orthorhombic Ta3W3Li4 [Amm2]
functional: r²SCAN
remark: doubtful: the cell and its end members may not have kept one structure
formation energy referenced to the I4/mmm phases of Ta3Li2 and W3Li2: 40.44 meV atom⁻¹